According to r²SCAN, anti-CdI2-type Ta2C (face: (0 0 1)) has a surface energy of the lowest termination of (001) of 3.13 J/m² and a work function of the lowest termination of (001) of 4.95 eV.